Simulation summary

pristine (111) facet of Ni, ordered monolayer of the alcohol C10H5F17O (R-OH → RO* + ½ H2, R = 1H,1H,2H,2H-perfluorodecyl), 2.4 × 10¹⁴ molecules/cm², 1 per cell
functional: rev-vdW-DF2
remark: this kind of calculation missed its lab check; such changes were mostly too negative
change in work function after coating (Δφ): -0.76 eV